thermal ALD of molybdenum films on Mo(321) from MoO₂Cl₂, with B₂H₆ as the second reactant, doses: 10 Pa for 2 s then 100 Pa for 10 s, with 5 s purges | a mean-field microkinetic model on RPBE//rev-vdW-DF2 (worse than guessing on published processes) (remark: this model missed its lab check; every site acts as a step edge in the model; saturation is unsure, as dense layers rebuild the surface; no growth of Mo, with solid B6O favoured; that may be false, as this functional puts deposition too far uphill) | net Mo growth per cycle at 100 °C 0.00 atoms/nm²